First-principles data

1. SiO2/Si(001) (model 3), O atom (bonded to 2 Si at 1.60 to 1.64 Å with an angle of 149°; 3.0 Å from the defect's centre; 4.2 Å into the amorphous SiO2 from the interface) at interstitial H (charge -1; 4.5 Å into the amorphous SiO2 from the interface) in a stack: r2SCAN ΔSCF on HSE06 geometries (remark: atoms' shifts narrowly missed their lab check; one small model of the interface) core-level O 1s binding-energy shift (relative to the same atom without the defect) -0.87 eV
2. the gas-phase reaction AlMe2(CH2tBu) → AlMe2 + CH2tBu: a collision-limit estimate on ωB97M-V//PBE0-D3(BJ) (remark: not checked against measurements) log10 of an upper bound on the high-pressure rate constant in s⁻¹ (200 °C) -18.0, log10 of an upper bound on the high-pressure rate constant in s⁻¹ (300 °C) -11.4, log10 of an upper bound on the high-pressure rate constant in s⁻¹ (400 °C) -6.8
3. reaction AlHCl⁺(g) → AlH⁺(g) + Cl(g): ωB97M-V//ωB97X-D3(BJ) (remark: not checked against measurements) dissociation energy at 0 K 4.41 eV
4. gaseous NbH(SiH3NC(CH3)3)(N(CH3)2)3: ωB97X-D3(BJ) dipole moment 0.38 D